Simulation summary

- Cs2Rb2Ag2PAs (Pm): AM05 (remark: doubtful: it includes the strain energy of another functional's geometry) E_mix (ref. Cs4Ag2PAs and Rb4Ag2PAs, both Amm2) 2.293 meV/atom